Computed values

melilite-type Be2Nd2SiO7, T/K = 600 / DFT (r2SCAN) / frequency below which heat is carried (50%) 65 cm-1 / frequency below which heat is carried (90%) 249 cm-1
Cr3AlZn2S8 (R-3m), T/K = 300 / DFT (r2SCAN) / frequency below which heat is carried (50%) 57 cm-1 / frequency below which heat is carried (90%) 152 cm-1
ordered CuGa0.5Al0.5SeS (C2), T/K = 300 / DFT (r2SCAN) / frequency below which heat is carried (50%) 34 cm-1 / frequency below which heat is carried (90%) 60 cm-1
Cr2NiGeO6 (R3), T/K = 300 / r2SCAN+U / frequency below which heat is carried (50%) 88 cm-1 / frequency below which heat is carried (90%) 184 cm-1
half-Heusler GaPtTa, T/K = 300 / DFT (r2SCAN) / frequency below which heat is carried (50%) 74 cm-1 / frequency below which heat is carried (90%) 142 cm-1
WCs2S4 (Pnma), T/K = 300 / r2SCAN+rVV10 / frequency below which heat is carried (50%) 22 cm-1 / frequency below which heat is carried (90%) 53 cm-1
AsP3 (Cm), T/K = 600 / r2SCAN+rVV10 / frequency below which heat is carried (50%) 80 cm-1 / frequency below which heat is carried (90%) 157 cm-1
Mg2Ca7N6 (C2/m), T/K = 300 / DFT (r2SCAN) / frequency below which heat is carried (50%) 85 cm-1 / frequency below which heat is carried (90%) 287 cm-1
Sn2P2Se6 (P21/c), at 300 K / r2SCAN+rVV10 / frequency below which heat is carried (50%) 22 cm-1 / frequency below which heat is carried (90%) 73 cm-1
SrCu3Mn4O12 (Im-3), at 600 K / r2SCAN+U / frequency below which heat is carried (50%) 78 cm-1 / frequency below which heat is carried (90%) 250 cm-1
Ta2Cd2O7 (Fd-3m), T/K = 300 / DFT (r2SCAN) / frequency below which heat is carried (50%) 101 cm-1 / frequency below which heat is carried (90%) 347 cm-1
PtLi2O3 (C2/m), T/K = 300 / DFT (r2SCAN) / frequency below which heat is carried (50%) 64 cm-1 / frequency below which heat is carried (90%) 215 cm-1
GeP2 (Pbam), at 300 K / r2SCAN+rVV10 / frequency below which heat is carried (50%) 79 cm-1 / frequency below which heat is carried (90%) 165 cm-1
MgAg2GeS4 (I-4), T/K = 300 / DFT (r2SCAN) / frequency below which heat is carried (50%) 33 cm-1 / frequency below which heat is carried (90%) 164 cm-1
monoclinic CoGeO3, T/K = 600 / r2SCAN+U / frequency below which heat is carried (50%) 66 cm-1 / frequency below which heat is carried (90%) 191 cm-1
ScSnNbO6 (P42nm), at 300 K / DFT (r2SCAN) / frequency below which heat is carried (50%) 81 cm-1 / frequency below which heat is carried (90%) 205 cm-1
BeZnSe2 (Pmn2_1), T/K = 600 / DFT (r2SCAN) / frequency below which heat is carried (50%) 50 cm-1 / frequency below which heat is carried (90%) 132 cm-1
MgLi2SiO4 (P2_1/c), T/K = 600 / DFT (r2SCAN) / frequency below which heat is carried (50%) 84 cm-1 / frequency below which heat is carried (90%) 202 cm-1
ordered CdTe0.75Se0.25 (P-43m), T/K = 300 / r2SCAN+rVV10 / frequency below which heat is carried (50%) 22 cm-1 / frequency below which heat is carried (90%) 64 cm-1
ordered Mg0.5Hg0.25Cd0.25Se (I-42m), T/K = 300 / r2SCAN+rVV10 / frequency below which heat is carried (50%) 28 cm-1 / frequency below which heat is carried (90%) 96 cm-1
ordered Ba0.75Sr2.25AlO4F (P422), T/K = 600 / DFT (r2SCAN) / frequency below which heat is carried (50%) 57 cm-1 / frequency below which heat is carried (90%) 401 cm-1
Y15GdO24 (C2), T/K = 600 / DFT (r2SCAN) / frequency below which heat is carried (50%) 59 cm-1 / frequency below which heat is carried (90%) 130 cm-1
ε-SnCu3 (Cmcm), T/K = 300 / DFT (r2SCAN) / frequency below which heat is carried (50%) 51 cm-1 / frequency below which heat is carried (90%) 150 cm-1
Ta3Al2C (P4132), at 600 K / DFT (r2SCAN) / frequency below which heat is carried (50%) 66 cm-1 / frequency below which heat is carried (90%) 116 cm-1